Relaxed structures from a DFT study of N on S's site in Zn4SeS3 (P-43m)

They can include metastable forms and reference structures, such as a clean host or a free molecule. Learned potentials proposed many of the starting structures, and made any amorphous part.

A periodic cell (NS17Se6Zn24, charge -1), relaxed in r2SCAN:
48
Lattice="-5.4591 -5.4591 5.4591 -5.4591 5.4591 5.4591 -5.4591 0 -10.9182" pbc="T T T"
Zn -6.844 -1.382 -9.522
S -8.134 0.038 -8.177
Zn -6.624 1.617 -7.086
Zn -9.482 -1.363 -6.851
Se -5.487 0.049 -5.509
S -8.133 2.712 -5.501
Se -10.889 -5.416 -5.425
S -8.237 -2.745 -5.427
Se -10.931 -0.041 -5.42
Zn -6.882 -1.373 -4.103
Zn -9.483 1.4 -4.093
Zn -9.753 -3.841 -3.853
Zn -12.068 -1.612 -3.85
N -10.913 -2.731 -2.733
S -13.592 -0.052 -2.748
S -8.241 -0.051 -2.727
S -2.728 -0.002 -2.732
S -10.918 2.715 -2.732
S -5.474 2.73 -2.73
Zn -9.765 -1.608 -1.613
Zn -6.894 -4.058 -1.413
Zn -14.946 -1.375 -1.366
Zn -4.069 -1.415 -1.412
Zn -12.351 1.395 -1.374
Zn -6.894 1.369 -1.432
Zn -9.53 4.078 -1.404
S -8.243 -2.715 -0.052
Se -10.904 -0.04 -0.044
Se -5.457 0.005 -0.004
S -8.192 2.724 -0.009
Zn -9.523 -4.059 1.379
Zn -12.352 -1.362 1.389
Zn -6.875 -1.429 1.364
Zn -9.525 1.372 1.377
Zn -4.023 1.402 1.405
Zn -6.851 4.043 1.405
S -5.441 -2.726 2.721
S -13.702 0.041 2.708
S -8.187 -0.023 2.726
S -10.928 2.723 2.699
S -5.445 2.726 2.751
Zn -6.852 -4.056 4.074
Zn -9.503 -1.428 4.088
Zn -6.849 1.373 4.075
S -8.134 -2.712 5.502
Se -10.92 0.004 5.455
S -8.182 2.727 5.457
Zn -9.483 1.371 6.88

A periodic cell (NS17Se6Zn24, charge +1), relaxed in r2SCAN:
48
Lattice="-5.4591 -5.4591 5.4591 -5.4591 5.4591 5.4591 -5.4591 0 -10.9182" pbc="T T T"
Zn -6.713 1.324 -7.254
Zn -9.597 -1.454 -6.759
Se -5.425 0.087 -5.578
S -8.075 2.651 -5.556
S -8.109 -2.724 -5.468
Se -10.974 -0.101 -5.339
Se -11.249 -4.896 -4.878
Zn -12.199 -1.806 -4.094
Zn -6.764 -1.338 -4.148
Zn -9.52 1.413 -4.135
Zn -9.288 -3.828 -3.837
N -11.233 -3.466 -3.461
S -5.429 -2.683 -2.759
S -13.531 -0.089 -2.768
S -8.113 0.058 -2.801
S -10.883 2.759 -2.774
S -2.742 0.008 -2.698
Zn -14.71 -1.632 -1.625
Zn -12.265 1.391 -1.46
Zn -6.778 -4.034 -1.42
Zn -4.057 -1.396 -1.36
Zn -6.797 1.456 -1.411
Zn -9.482 4.073 -1.416
Zn -9.091 -1.046 -1.1
S -8.127 -2.745 0.018
Se -10.887 0.014 -0.02
Se -5.505 -0.024 0.011
S -8.16 2.744 -0.01
Zn -12.319 -1.409 1.334
Zn -9.522 -4.058 1.398
Zn -9.479 1.437 1.413
Zn -4.158 1.391 1.417
Zn -6.871 4.099 1.411
Zn -6.799 -1.439 1.49
Zn -1.521 -1.378 1.521
S -10.912 -2.694 2.68
S -13.571 0.009 2.732
S -8.162 0.019 2.736
S -5.463 -2.818 2.805
S -2.927 -0.05 2.793
S -5.523 2.757 2.811
Zn -9.583 -1.312 4.013
Zn -7.019 -3.983 4.111
Zn -6.87 1.348 4.165
S -8.396 -2.684 5.437
Se -10.916 0.035 5.489
S -8.18 2.744 5.508
Zn -9.478 1.356 6.907

A periodic cell (NS17Se6Zn24, charge +1, atomic moments summing to 1.5 μB), relaxed in r2SCAN with forces of up to 0.14 eV/Å left:
48
Lattice="-5.4591 -5.4591 5.4591 -5.4591 5.4591 5.4591 -5.4591 0 -10.9182" pbc="T T T"
Zn -6.85 -1.382 -9.509
S -8.124 0.066 -8.176
Zn -6.677 1.672 -7.044
Zn -9.489 -1.36 -6.883
S -8.213 -2.736 -5.454
Se -5.481 0.066 -5.526
S -8.156 2.727 -5.477
Se -10.893 -5.403 -5.406
Se -10.923 -0.081 -5.41
Zn -6.87 -1.364 -4.094
Zn -9.502 1.387 -4.076
Zn -9.695 -3.8 -3.881
Zn -12.126 -1.648 -3.877
N -10.906 -2.736 -2.742
S -13.586 -0.071 -2.749
S -8.248 -0.072 -2.728
S -2.726 -0.003 -2.732
S -10.914 2.717 -2.736
S -5.484 2.721 -2.717
Zn -9.721 -1.637 -1.58
Zn -6.857 -4.042 -1.411
Zn -14.967 -1.359 -1.374
Zn -4.059 -1.416 -1.404
Zn -12.334 1.387 -1.399
Zn -6.898 1.363 -1.415
Zn -9.527 4.08 -1.415
Se -10.913 -0.071 -0.063
S -8.231 -2.733 -0.045
Se -5.452 -0.003 -0.003
S -8.204 2.723 -0.02
Zn -9.521 -4.047 1.403
Zn -12.34 -1.354 1.42
Zn -6.869 -1.421 1.363
Zn -9.514 1.366 1.371
Zn -4.058 1.414 1.408
Zn -6.861 4.041 1.397
S -5.432 -2.733 2.707
S -8.188 -0.033 2.725
S -13.701 0.061 2.71
S -10.912 2.731 2.678
S -5.46 2.728 2.77
Zn -6.85 -4.046 4.054
Zn -9.508 -1.423 4.087
Zn -6.867 1.37 4.081
S -8.145 -2.733 5.492
Se -10.922 -0.006 5.456
S -8.172 2.727 5.468
Zn -9.483 1.366 6.867

A periodic cell (NS17Se6Zn24, charge +3), relaxed in r2SCAN with forces of up to 0.29 eV/Å left:
48
Lattice="-5.4591 -5.4591 5.4591 -5.4591 5.4591 5.4591 -5.4591 0 -10.9182" pbc="T T T"
S -8.076 0.05 -8.234
Zn -6.559 1.331 -7.031
S -8.107 2.61 -5.636
S -8.093 -2.679 -5.536
Se -10.86 0.01 -5.503
Se -5.462 0.009 -5.273
Zn -9.589 -3.908 -4.443
Zn -9.448 1.375 -4.088
Zn -6.864 -1.433 -3.968
S -10.888 2.731 -2.807
S -8.248 -0.086 -2.715
S -2.693 -0.032 -2.684
S -5.52 2.695 -2.676
S -8.992 -4.65 -2.249
N -10.158 -3.459 -2.242
Zn -9.479 -1.648 -1.461
Zn -12.287 1.367 -1.508
Zn -4.071 -1.411 -1.39
Zn -6.941 1.326 -1.368
Zn -6.849 -3.861 -1.254
Zn -9.741 3.966 -1.281
Se -10.89 -0.078 -0.143
Se -5.448 0.016 0.002
S -8.252 2.735 -0.032
S -8.162 -2.648 0.209
Zn -11.978 -1.796 1.016
Zn -9.534 1.338 1.373
Zn -4.053 1.41 1.403
Zn -6.895 4.038 1.378
Zn -9.449 -4.038 1.548
Zn -6.811 -1.278 1.493
S -5.423 -2.682 2.743
S -10.921 2.681 2.732
S -5.466 2.734 2.689
S -8.215 0.039 2.765
Zn -6.825 -4.018 4.009
Zn -9.567 -1.371 4.024
Zn -3.99 -1.335 3.982
Zn -6.845 1.439 4.035
Zn -4.024 4.008 3.978
S -8.221 -2.747 5.397
Se -11.005 -0.01 5.414
S -8.197 2.715 5.44
Se -5.443 5.418 5.417
Zn -7.22 -1.036 6.452
Zn -9.608 1.447 6.792
Zn -6.885 4.028 6.819
S -8.251 0.039 8.139

A periodic cell (NS17Se6Zn24, atomic moments summing to 0.7 μB), relaxed in r2SCAN with forces of up to 0.16 eV/Å left:
48
Lattice="-5.4591 -5.4591 5.4591 -5.4591 5.4591 5.4591 -5.4591 0 -10.9182" pbc="T T T"
Zn -6.859 -1.384 -9.51
S -8.131 0.065 -8.177
Zn -6.683 1.655 -7.045
Zn -9.488 -1.366 -6.878
S -8.218 -2.743 -5.453
Se -5.486 0.06 -5.523
S -8.161 2.725 -5.475
Se -10.898 -5.402 -5.402
Se -10.923 -0.085 -5.403
Zn -6.887 -1.366 -4.095
Zn -9.503 1.376 -4.07
Zn -9.702 -3.819 -3.873
Zn -12.128 -1.658 -3.866
N -10.908 -2.744 -2.732
S -13.593 -0.074 -2.747
S -8.253 -0.067 -2.717
S -2.734 0.004 -2.73
S -10.917 2.718 -2.731
S -5.49 2.721 -2.719
Zn -9.725 -1.649 -1.573
Zn -6.858 -4.062 -1.407
Zn -14.972 -1.364 -1.367
Zn -4.067 -1.418 -1.406
Zn -12.339 1.372 -1.398
Zn -6.892 1.357 -1.405
Zn -9.522 4.079 -1.407
Se -10.916 -0.07 -0.061
S -8.229 -2.738 -0.038
Se -5.459 -0.012 0.002
S -8.205 2.721 -0.01
Zn -9.533 -4.057 1.396
Zn -12.347 -1.354 1.416
Zn -6.876 -1.424 1.375
Zn -9.524 1.348 1.366
Zn -4.059 1.401 1.4
Zn -6.862 4.039 1.408
S -5.438 -2.731 2.714
S -8.188 -0.022 2.734
S -13.705 0.062 2.714
S -10.92 2.727 2.677
S -5.462 2.721 2.772
Zn -6.847 -4.058 4.062
Zn -9.513 -1.424 4.082
Zn -6.858 1.354 4.099
S -8.148 -2.731 5.489
Se -10.923 -0.012 5.462
S -8.183 2.723 5.469
Zn -9.494 1.357 6.869

A periodic cell (NS17Se6Zn24, charge +2, atomic moments summing to 0.7 μB), relaxed in r2SCAN with forces of up to 0.28 eV/Å left:
48
Lattice="-5.4591 -5.4591 5.4591 -5.4591 5.4591 5.4591 -5.4591 0 -10.9182" pbc="T T T"
S -8.074 0.059 -8.251
Zn -6.518 1.301 -7.034
Zn -9.425 -1.341 -6.946
S -8.107 2.611 -5.641
S -8.124 -2.693 -5.529
Se -10.856 0.004 -5.506
Se -5.489 -0.01 -5.271
Zn -9.689 -3.808 -4.354
Zn -9.453 1.386 -4.085
Zn -6.893 -1.448 -3.969
S -10.885 2.737 -2.792
S -8.27 -0.09 -2.713
S -2.698 -0.04 -2.688
S -5.519 2.692 -2.685
N -10.12 -3.488 -2.312
S -8.919 -4.708 -2.244
Zn -9.468 -1.69 -1.465
Zn -12.29 1.374 -1.493
Zn -4.078 -1.413 -1.393
Zn -6.949 1.323 -1.379
Zn -9.714 4.01 -1.281
Zn -6.852 -3.867 -1.241
Se -10.893 -0.088 -0.152
Se -5.45 0.021 -0.001
S -8.241 2.736 -0.036
S -8.161 -2.651 0.219
Zn -11.991 -1.792 1.018
Zn -9.542 1.342 1.355
Zn -4.055 1.415 1.398
Zn -6.888 4.037 1.385
Zn -9.457 -4.071 1.526
Zn -6.808 -1.28 1.495
S -5.427 -2.678 2.745
S -10.923 2.676 2.728
S -5.456 2.742 2.702
S -8.21 0.055 2.758
Zn -6.823 -4.047 4.009
Zn -9.574 -1.361 4.003
Zn -6.847 1.448 4.042
S -8.228 -2.742 5.38
Se -10.988 -0.01 5.425
S -8.197 2.72 5.448
Zn -7.235 -1.03 6.438
Zn -9.606 1.45 6.805
Zn -6.865 4.042 6.807
S -8.244 0.037 8.143
Zn -9.488 -1.431 9.474
Se -10.896 -0.01 10.886

A periodic cell (NS17Se6Zn24, charge +2, atomic moments summing to 0.7 μB), relaxed in r2SCAN with forces of up to 0.18 eV/Å left:
48
Lattice="-5.4591 -5.4591 5.4591 -5.4591 5.4591 5.4591 -5.4591 0 -10.9182" pbc="T T T"
S -8.078 0.06 -8.249
Zn -6.538 1.3 -7.012
S -8.114 2.616 -5.639
S -8.097 -2.676 -5.548
Se -10.857 0.008 -5.506
Se -5.497 -0.014 -5.262
Zn -9.562 -3.926 -4.417
Zn -9.448 1.382 -4.084
Zn -6.893 -1.441 -3.952
S -10.873 2.74 -2.794
S -8.278 -0.092 -2.7
S -2.698 -0.038 -2.688
S -5.515 2.688 -2.685
S -8.943 -4.671 -2.274
N -10.149 -3.47 -2.248
Zn -12.277 1.375 -1.506
Zn -9.483 -1.676 -1.441
Zn -4.075 -1.414 -1.394
Zn -6.949 1.325 -1.378
Zn -9.721 4.02 -1.271
Zn -6.865 -3.852 -1.242
Se -10.902 -0.078 -0.134
Se -5.451 0.017 -0.006
S -8.239 2.741 -0.039
S -8.163 -2.645 0.228
Zn -11.988 -1.801 1.02
Zn -9.537 1.353 1.358
Zn -4.055 1.41 1.391
Zn -6.889 4.04 1.384
Zn -9.457 -4.079 1.52
Zn -6.806 -1.277 1.497
S -5.426 -2.68 2.743
S -10.923 2.678 2.732
S -5.455 2.738 2.693
S -8.211 0.057 2.757
Zn -6.827 -4.038 4.006
Zn -9.579 -1.355 4.003
Zn -3.975 -1.339 3.972
Zn -6.846 1.449 4.039
S -8.231 -2.74 5.377
Se -11.001 -0.004 5.418
S -8.197 2.718 5.449
Se -5.453 5.433 5.414
Zn -7.231 -1.035 6.437
Zn -9.61 1.445 6.797
Zn -6.869 4.034 6.821
S -8.242 0.038 8.14
Zn -9.492 -1.434 9.461

A periodic cell (NS17Se6Zn24, charge +1), relaxed in r2SCAN:
48
Lattice="-5.4591 -5.4591 5.4591 -5.4591 5.4591 5.4591 -5.4591 0 -10.9182" pbc="T T T"
S -8.056 0.082 -8.246
Zn -9.406 -1.322 -6.952
Zn -6.433 1.317 -7.033
S -8.138 -2.698 -5.561
S -8.109 2.606 -5.636
Se -10.845 0.021 -5.501
Se -5.54 -0.04 -5.247
Zn -9.713 -3.777 -4.328
Zn -9.44 1.398 -4.052
Zn -6.936 -1.475 -3.963
Zn -4.038 1.355 -3.971
S -10.853 2.771 -2.767
S -8.289 -0.106 -2.684
S -2.715 -0.044 -2.698
S -5.528 2.699 -2.688
N -10.14 -3.477 -2.396
S -8.853 -4.779 -2.345
Zn -9.508 -1.777 -1.48
Zn -12.254 1.397 -1.479
Zn -14.94 -1.426 -1.434
Zn -4.083 -1.432 -1.4
Zn -6.966 1.326 -1.383
Zn -9.646 4.126 -1.272
Zn -6.945 -3.932 -1.241
Se -10.872 -0.091 -0.146
Se -5.453 0.018 -0.012
S -8.245 2.736 -0.02
S -8.176 -2.657 0.237
Zn -12.009 -1.771 1.02
Zn -9.573 1.368 1.372
Zn -4.045 1.403 1.391
Zn -6.885 4.035 1.386
Zn -6.82 -1.283 1.488
S -5.427 -2.668 2.748
S -5.446 2.736 2.699
S -8.217 0.065 2.759
S -10.962 2.664 2.764
Zn -6.822 -4.067 4
Zn -9.59 -1.351 4.003
Zn -6.848 1.454 4.047
S -8.226 -2.74 5.367
Se -10.982 0.003 5.444
S -8.186 2.727 5.467
Zn -7.21 -1.045 6.439
Zn -9.588 1.445 6.831
Zn -6.83 4.068 6.816
S -8.207 0.033 8.149
Se -10.889 -0.003 10.858

A periodic cell (NS17Se6Zn24, charge +2, atomic moments summing to 0.7 μB), relaxed in r2SCAN with forces of up to 0.14 eV/Å left:
48
Lattice="-5.4591 -5.4591 5.4591 -5.4591 5.4591 5.4591 -5.4591 0 -10.9182" pbc="T T T"
Zn -6.99 -1.449 -9.332
Zn -6.728 1.313 -7.179
Zn -9.242 3.788 -7.124
Zn -9.591 -1.449 -6.767
Se -5.424 0.067 -5.561
S -8.075 2.663 -5.556
S -8.127 -2.731 -5.462
Se -10.949 -0.09 -5.353
Se -11.385 -4.821 -4.807
Zn -12.204 -1.729 -4.099
Zn -6.759 -1.352 -4.115
Zn -9.497 1.405 -4.129
Zn -9.292 -3.828 -3.845
N -11.316 -3.486 -3.463
S -5.417 -2.693 -2.752
S -13.528 -0.096 -2.771
S -8.112 0.049 -2.794
S -10.867 2.745 -2.756
S -2.727 0.01 -2.702
Zn -6.768 -4.037 -1.42
Zn -4.05 -1.39 -1.364
Zn -12.256 1.375 -1.449
Zn -6.804 1.459 -1.41
Zn -9.473 4.066 -1.397
Zn -9.071 -1.033 -1.068
S -8.127 -2.764 0.019
Se -10.885 0.016 -0.009
Se -5.496 -0.018 -0.004
S -8.156 2.743 -0.005
Zn -12.306 -1.405 1.338
Zn -9.529 -4.055 1.401
Zn -9.469 1.433 1.418
Zn -4.185 1.389 1.418
Zn -6.866 4.095 1.397
Zn -6.806 -1.424 1.458
S -10.917 -2.696 2.687
S -13.599 0.018 2.724
S -8.155 0.006 2.736
S -5.426 -2.792 2.76
S -2.92 -0.039 2.792
S -5.53 2.745 2.801
Zn -7.011 -3.902 3.989
Zn -9.578 -1.325 4.004
Zn -6.872 1.338 4.157
S -8.37 -2.704 5.44
Se -10.906 0.022 5.483
S -8.158 2.755 5.498
Zn -9.455 1.35 6.868

A periodic cell (NS35Se12Zn48, charge -1), relaxed in r2SCAN:
96
Lattice="5.4591 10.9182 5.4591 5.4591 5.4591 -10.9182 -5.4591 10.9182 -5.4591" pbc="T T T"
Se 0.025 16.42 -16.332
Zn 1.156 17.99 -14.768
S 2.683 16.433 -13.664
S 0.004 13.659 -13.646
Zn 4.083 12.306 -12.286
Zn 1.407 15.015 -12.313
Zn 4.021 17.79 -12.322
Zn 4.021 23.215 -12.332
Se -0.027 16.427 -10.967
S 2.68 19.134 -10.961
S 2.783 8.214 -10.873
Se 0.009 10.918 -10.916
Se 5.441 10.883 -10.875
S -2.72 13.651 -10.922
S 2.727 13.654 -10.92
Se 5.448 16.393 -10.923
Se 5.453 21.847 -10.916
Zn 1.393 17.779 -9.56
Zn 1.43 12.297 -9.501
Zn -1.382 15.011 -9.546
Zn 4.056 14.977 -9.521
Zn 4.031 20.423 -9.546
Zn 6.864 23.237 -9.504
Zn 4.3 9.318 -9.305
S 2.78 5.512 -8.171
S 0.008 8.2 -8.185
N 5.46 8.196 -8.193
S -2.731 10.927 -8.175
S 2.775 10.884 -8.208
S 8.136 10.888 -8.171
S -0.011 13.645 -8.192
S 5.45 13.645 -8.193
S 2.718 16.389 -8.198
S 8.19 16.39 -8.179
S 5.462 19.117 -8.19
S 2.724 21.838 -8.195
Zn 4.298 7.076 -7.082
Zn 6.621 9.313 -7.075
Zn 1.432 9.533 -6.855
Zn 4.049 12.29 -6.854
Zn 1.386 14.982 -6.869
Zn 6.844 14.976 -6.87
Zn 4.052 17.784 -6.867
Zn 1.384 20.433 -6.877
Zn 4.067 23.234 -6.871
Zn -1.431 12.345 -6.814
Zn 9.526 17.78 -6.822
Zn 6.896 20.421 -6.828
Se 0.013 5.467 -5.463
S 2.779 8.179 -5.513
Se 0.003 10.926 -5.459
Se 5.481 10.885 -5.508
S 2.73 13.66 -5.463
S 8.188 13.662 -5.465
Se 5.466 16.399 -5.46
S 2.722 19.12 -5.458
S -2.724 8.194 -5.446
S -2.791 13.638 -5.416
Se -0.006 16.38 -5.445
Zn 1.437 6.891 -4.098
Zn 4.049 9.535 -4.1
Zn 1.397 12.332 -4.057
Zn 6.854 12.297 -4.101
Zn -1.451 14.985 -4.065
Zn 4.067 14.994 -4.064
Zn 9.515 15.009 -4.06
Zn 6.896 17.787 -4.056
Zn -1.423 9.565 -4.038
Zn 1.399 17.785 -4.047
Zn 4.065 20.447 -4.048
S 0.004 2.737 -2.721
S -2.716 5.462 -2.72
S 2.73 5.473 -2.738
S 0 8.193 -2.739
S 5.445 8.191 -2.744
S 2.741 10.931 -2.731
S -0.013 13.655 -2.742
S 5.481 13.662 -2.743
S 2.731 16.383 -2.719
S -0.008 19.117 -2.713
Zn 1.406 4.081 -1.38
Zn 4.059 6.869 -1.402
Zn 1.39 9.529 -1.408
Zn 4.071 12.344 -1.404
Zn 1.377 14.978 -1.408
Zn 6.9 15.015 -1.415
Zn 4.071 17.794 -1.394
Zn 1.391 20.462 -1.363
S 2.724 8.203 0.001
Se 5.464 10.927 -0.002
S 2.731 13.665 -0.003
Zn 1.404 6.841 1.393
Zn 4.057 9.534 1.406
Zn 1.405 12.321 1.401
Zn 6.866 12.329 1.41
Zn 4.074 14.987 1.405

A periodic cell (NS35Se12Zn48, charge +1), relaxed in r2SCAN:
96
Lattice="5.4591 10.9182 5.4591 5.4591 5.4591 -10.9182 -5.4591 10.9182 -5.4591" pbc="T T T"
Zn 1.593 18.002 -14.73
S 2.764 16.369 -13.605
Zn 4.068 12.255 -12.301
Zn 1.383 14.951 -12.294
Zn 4.07 23.271 -12.266
Zn 1.775 20.75 -11.999
Se -0.048 16.422 -11.025
Se 5.424 10.81 -10.858
S 2.732 13.611 -10.927
S 2.761 19.055 -10.9
Se 5.432 21.819 -10.904
Se 5.097 6.011 -10.358
Zn 4.147 9.115 -9.581
Zn -1.394 14.985 -9.575
Zn 1.455 12.238 -9.505
Zn 6.799 12.295 -9.529
Zn 4.034 14.961 -9.53
Zn 1.332 17.74 -9.532
Zn 6.84 17.773 -9.488
Zn 4.048 20.438 -9.466
Zn 6.784 23.236 -9.485
N 5.108 7.44 -8.926
S 2.82 10.764 -8.266
S -2.775 10.981 -8.158
S 0.004 13.625 -8.228
S 5.431 13.627 -8.195
S 2.694 16.37 -8.22
S 5.415 19.093 -8.183
S 2.684 21.845 -8.189
S 8.129 21.847 -8.178
S 5.392 24.599 -8.191
S 8.167 16.365 -8.142
Zn 4.137 6.788 -7.256
Zn 1.439 9.476 -6.897
Zn 4.015 12.261 -6.93
Zn 1.386 14.953 -6.889
Zn 6.792 14.975 -6.853
Zn 3.988 17.782 -6.866
Zn 1.353 20.437 -6.864
Zn 6.733 20.513 -6.874
Zn 3.987 23.272 -6.857
Zn -1.359 12.329 -6.83
Zn 9.347 17.875 -6.829
S 2.82 8.102 -5.608
Se 0.016 10.87 -5.482
Se 5.43 10.9 -5.474
S 2.701 13.592 -5.502
S 8.159 13.669 -5.453
Se 5.354 16.347 -5.482
Se 0.019 16.389 -5.474
S 7.95 19.135 -5.494
S -2.77 8.205 -5.397
S -2.696 13.678 -5.438
S 2.687 19.127 -5.448
Se 5.381 21.893 -5.442
Zn 1.461 6.848 -4.133
Zn 4.02 9.432 -4.11
Zn 1.396 12.271 -4.077
Zn 3.979 14.94 -4.078
Zn -1.329 14.979 -4.07
Zn 6.707 17.756 -4.071
Zn 4.017 20.462 -4.061
Zn -1.356 9.516 -4.026
Zn 6.811 12.336 -4.04
Zn 9.345 14.998 -3.955
Zn 1.387 17.779 -4.049
S 2.711 10.852 -2.763
S -2.676 16.412 -2.754
S 2.731 5.432 -2.749
S 0.021 8.128 -2.737
S 5.434 8.172 -2.738
S 0.019 13.625 -2.736
S 5.366 13.61 -2.731
S 7.943 16.32 -2.693
S 2.693 16.371 -2.717
S 5.377 19.119 -2.714
S -0.028 19.151 -2.695
Zn 1.6 20.269 -1.557
Zn 1.385 4.061 -1.406
Zn 4.037 6.834 -1.411
Zn 1.398 9.467 -1.404
Zn -1.322 12.283 -1.387
Zn 3.986 12.264 -1.408
Zn 1.384 14.957 -1.385
Zn 4.024 17.76 -1.38
Zn 6.703 14.925 -1.339
S 2.716 8.147 0.017
Se 0.028 10.879 0.023
Se 5.411 10.906 0.001
S 2.698 13.627 0.013
S 8.115 13.653 0.019
Se 5.383 16.382 0.055
Zn 4.001 9.531 1.398
Zn 6.766 12.339 1.401
Zn 3.991 14.967 1.432
S 5.394 13.639 2.774

A periodic cell (NS35Se12Zn48, atomic moments summing to 0.8 μB), relaxed in r2SCAN:
96
Lattice="5.4591 10.9182 5.4591 5.4591 5.4591 -10.9182 -5.4591 10.9182 -5.4591" pbc="T T T"
Zn 1.154 17.985 -14.761
S 2.674 16.438 -13.668
S 0.005 13.661 -13.644
Zn 4.082 12.311 -12.288
Zn 1.408 15.011 -12.314
Zn 4.026 17.777 -12.322
Zn 4.023 23.217 -12.328
Se -0.034 16.433 -10.976
S 2.681 19.132 -10.971
Se 5.479 5.513 -10.862
S 2.782 8.21 -10.869
Se 0.007 10.931 -10.916
Se 5.444 10.884 -10.867
S 2.725 13.66 -10.919
Zn 1.399 17.775 -9.562
Zn 1.425 12.302 -9.499
Zn -1.393 15.007 -9.545
Zn 4.056 14.983 -9.524
Zn 6.864 17.784 -9.511
Zn 4.035 20.423 -9.549
Zn 6.865 23.24 -9.508
Zn 4.281 9.315 -9.307
S 2.784 5.518 -8.179
S 0.014 8.214 -8.186
N 5.454 8.209 -8.191
S -2.736 10.936 -8.164
S 2.777 10.886 -8.207
S 8.141 10.884 -8.169
S -0.012 13.657 -8.192
S 5.453 13.651 -8.196
S 2.715 16.385 -8.195
S 8.193 16.392 -8.18
S 5.464 19.128 -8.186
S 2.719 21.836 -8.201
Zn 4.282 7.071 -7.084
Zn 6.63 9.316 -7.081
Zn 1.428 9.539 -6.853
Zn 4.052 12.298 -6.861
Zn 1.384 14.979 -6.864
Zn 6.844 14.978 -6.872
Zn 4.05 17.788 -6.873
Zn 1.383 20.434 -6.87
Zn 4.057 23.238 -6.878
Zn -1.422 12.343 -6.812
Zn 9.527 17.783 -6.827
Zn 6.898 20.427 -6.822
S 2.732 2.745 -5.47
Se 0.015 5.477 -5.467
S 2.779 8.182 -5.517
Se 5.473 10.88 -5.514
S 2.731 13.659 -5.465
S 8.189 13.667 -5.465
Se 5.459 16.398 -5.463
S 2.724 19.121 -5.455
S -2.723 8.206 -5.444
Se 0.005 10.938 -5.449
S -2.785 13.64 -5.407
Se -0.011 16.388 -5.446
Zn 1.435 6.887 -4.093
Zn 4.045 9.526 -4.093
Zn 1.405 12.337 -4.051
Zn 6.854 12.302 -4.106
Zn -1.438 14.979 -4.061
Zn 4.061 14.987 -4.067
Zn 9.517 15.001 -4.056
Zn 6.885 17.783 -4.059
Zn -1.416 9.564 -4.035
Zn 1.396 17.788 -4.045
Zn 4.059 20.457 -4.047
S 5.451 8.193 -2.753
S 0.011 2.751 -2.712
S -2.717 5.469 -2.719
S 2.737 5.482 -2.736
S 0.003 8.2 -2.735
S 2.743 10.935 -2.731
S -0.015 13.654 -2.733
S 5.483 13.665 -2.749
S 2.736 16.392 -2.723
S -0.012 19.12 -2.71
Zn 1.418 4.083 -1.371
Zn 4.064 6.877 -1.399
Zn 1.403 9.525 -1.41
Zn 4.075 12.349 -1.406
Zn 1.39 14.978 -1.413
Zn 6.894 15.02 -1.422
Zn 4.071 17.807 -1.399
Zn 1.387 20.458 -1.359
S 2.729 8.203 0.005
Se 0.003 10.931 -0.008
Se 5.465 10.939 0.001
S 2.735 13.666 0
Se -0.002 16.386 -0.004
Zn 1.407 6.842 1.402
Zn 4.058 9.533 1.404
Zn 6.866 12.337 1.413
Zn 4.076 14.992 1.407

A periodic cell (NS17Se6Zn24, charge +2, net moment 1 μB), relaxed in HSE06 with forces of up to 0.20 eV/Å left:
48
Lattice="-5.4591 -5.4591 5.4591 -5.4591 5.4591 5.4591 -5.4591 0 -10.9182" pbc="T T T"
S -8.084 0.063 -8.257
Zn -6.542 1.296 -7.03
S -8.115 2.604 -5.648
S -8.118 -2.679 -5.541
Se -10.852 0.009 -5.502
Se -5.499 0.005 -5.28
Zn -9.669 -3.819 -4.373
Zn -9.443 1.384 -4.084
Zn -6.893 -1.437 -3.974
S -10.882 2.735 -2.798
S -8.268 -0.091 -2.705
S -2.7 -0.04 -2.688
S -5.52 2.68 -2.688
N -10.115 -3.495 -2.296
S -8.936 -4.69 -2.219
Zn -9.466 -1.674 -1.46
Zn -12.284 1.379 -1.495
Zn -4.07 -1.42 -1.399
Zn -6.945 1.321 -1.374
Zn -9.735 3.989 -1.255
Zn -6.833 -3.842 -1.231
Se -10.879 -0.075 -0.147
Se -5.446 0.012 -0.009
S -8.235 2.73 -0.03
S -8.171 -2.649 0.215
Zn -11.995 -1.797 1.017
Zn -9.537 1.348 1.366
Zn -4.058 1.42 1.381
Zn -6.891 4.041 1.386
Zn -9.462 -4.081 1.518
Zn -6.808 -1.287 1.494
S -5.423 -2.682 2.741
S -10.923 2.686 2.723
S -5.456 2.739 2.695
S -8.209 0.048 2.762
Zn -6.823 -4.048 4
Zn -9.584 -1.364 3.998
Zn -3.969 -1.336 3.965
Zn -6.843 1.446 4.041
S -8.227 -2.738 5.37
Se -10.99 -0.002 5.424
S -8.196 2.716 5.45
Zn -7.224 -1.043 6.454
Zn -9.6 1.442 6.811
Zn -6.871 4.041 6.811
S -8.239 0.033 8.153
Zn -9.491 -1.432 9.469
Se -10.903 -0.012 10.883

A periodic cell (NS17Se6Zn24, charge +1), relaxed in HSE06:
48
Lattice="-5.4591 -5.4591 5.4591 -5.4591 5.4591 5.4591 -5.4591 0 -10.9182" pbc="T T T"
Zn -6.706 1.324 -7.258
Zn -9.591 -1.458 -6.757
Se -5.427 0.093 -5.577
S -8.071 2.649 -5.559
S -8.103 -2.721 -5.462
Se -10.97 -0.091 -5.343
Se -11.274 -4.881 -4.863
Zn -12.188 -1.805 -4.102
Zn -6.75 -1.343 -4.147
Zn -9.516 1.419 -4.136
Zn -9.293 -3.821 -3.83
N -11.231 -3.469 -3.465
S -5.423 -2.691 -2.754
S -13.521 -0.091 -2.776
S -8.112 0.05 -2.812
S -10.882 2.764 -2.772
S -2.742 0.005 -2.706
Zn -14.717 -1.618 -1.614
Zn -12.265 1.397 -1.461
Zn -6.78 -4.041 -1.42
Zn -4.053 -1.395 -1.363
Zn -6.808 1.458 -1.416
Zn -9.481 4.077 -1.413
Zn -9.09 -1.053 -1.103
S -8.125 -2.753 0.019
Se -10.887 0.018 -0.02
Se -5.509 -0.017 0.001
S -8.165 2.745 -0.01
Zn -12.313 -1.418 1.333
Zn -9.526 -4.056 1.399
Zn -9.478 1.431 1.412
Zn -4.169 1.392 1.42
Zn -6.871 4.088 1.411
Zn -6.797 -1.438 1.482
Zn -1.529 -1.382 1.527
S -10.912 -2.698 2.688
S -13.57 0.003 2.725
S -8.164 0.01 2.735
S -5.459 -2.814 2.8
S -2.929 -0.044 2.796
S -5.525 2.757 2.82
Zn -9.584 -1.315 4.019
Zn -7.022 -3.975 4.102
Zn -6.872 1.345 4.164
S -8.397 -2.686 5.446
Se -10.921 0.034 5.495
S -8.182 2.743 5.506
Zn -9.474 1.354 6.905
